Simulation summary

formula  case  method  remark  isotropic component of the silver-107 hyperfine tensor [MHz]  anisotropic ¹⁰⁷Ag hyperfine constant b (A_∥ = a + 2b) [MHz]
rock-salt MgO  Ag_Mg, charge 0, spin 1/2, about D4h symmetry, nucleus: Ag with 6 O at 2.14 to 2.26 Å, part of the defect and with the most spin  PBEsol on HSE06 geometries  transition-metal guests' couplings missed their lab check; the orbital term is left out, and may be large  49.9  -30.5